PBE0-D3(BJ) gives the gas-phase reaction AuMe(PEt3) → AuMe + PEt3 a Au-P distance to the leaving ligand in the reactant of 2.291 Å, a total Wiberg-Mayer bond order to the leaving ligand of 0.49, a relaxed force constant of the bond that breaks of 174 N/m, a Bader charge on the leaving ligand in the reactant of 0.36 e and an electronic dissociation energy to unrelaxed fragments of 218 kJ/mol.
PBE0-D3(BJ) gives the gas-phase reaction AuCl(PMe3) → AuCl + PMe3 a Au-P distance to the leaving ligand in the reactant of 2.222 Å, a total Wiberg-Mayer bond order to the leaving ligand of 0.64, a relaxed force constant of the bond that breaks of 239 N/m, a Bader charge on the leaving ligand in the reactant of 0.49 e and an electronic dissociation energy to unrelaxed fragments of 313 kJ/mol.